Computed values

- Ti4IrCo (P4/mmm), (101) surface, 11.5 Å film: PBEsol (remark: doubtful: the cell isn't fully relaxed) surface energy 2.51 J/m2
- Sc2TiO5 (Cmcm), (001) surface, 10.0 Å film: SOGGA surface energy 0.95 J/m2
- Ti4VGa5 (P4/mmm), (110) facet, d_slab = 7.7 Å: SevenNet-0 (machine-learned potential) surface energy 1.52 J/m2
- CrB-type strontium monogermanide (Cmcm), (001) facet, d_slab = 18.6 Å: r2SCAN surface energy 0.57 J/m2
- RhPd5 (Cmmm), (010) facet, d_slab = 11.6 Å: r²SCAN+D3(BJ)-ATM surface energy 1.97 J/m2
- Fe2Pt3Ni (P4/mmm), (110) facet, d_slab = 5.7 Å: HSEsol (remark: doubtful: it includes the strain energy of another functional's geometry) surface energy 2.24 J/m2
- α-lead(IV) oxide (Pbcn), (010) facet, d_slab = 5.9 Å: HSE12s (remark: doubtful: it includes the strain energy of another functional's geometry) surface energy 1.02 J/m2
- BaScSn (P4/nmm), (100) facet, d_slab = 7.4 Å: PBEsol surface energy 0.85 J/m2
- IrNiCu2 (P4mm), (110) facet, d_slab = 5.5 Å: SevenNet-l3i5 (machine-learned potential) surface energy 1.89 J/m2
- RbSnCl3 (P21/m), (100) surface, 16.5 Å film: MACE-MPA-0+D3(BJ) (machine-learned potential) surface energy 0.22 J/m2
- vanadium(III) oxyfluoride (P4_12_12), (001) facet, d_slab = 7.6 Å: WC (remark: doubtful: it includes the strain energy of another functional's geometry) surface energy 1.34 J/m2
- FePdNi (I4mm), (100) facet, d_slab = 3.9 Å: HSE06 (remark: doubtful: it includes the strain energy of another functional's geometry) surface energy 1.71 J/m2